Computed values

At the PBEsol level, TaTi₃Si₃Ge [Pmm2] shows a N(E) within ~0.4 eV of E_F of 0.594 states/eV per atom. At the r2SCAN+rVV10 level, the neutral hydrogen interstitial in hcp rhenium (48-atom supercell, elemental reference states) (remark: doubtful: it includes the strain energy of another functional's geometry) shows a formation energy of 0.0 eV. In the lab, Li (bcc, Im-3m) shows a vacancy formation energy of 0.48 eV. According to PBE, a neutral lattice vacancy in bcc lithium (54-atom supercell, elemental reference states) (remark: doubtful: it includes the strain energy of another functional's geometry) has a formation energy of 0.6 eV. At the r²SCAN level, face-centered tetragonal indium (100) (11.5 Å thick film) shows a N(E) within ~0.2 eV of E_F of 0.513 states/eV per atom.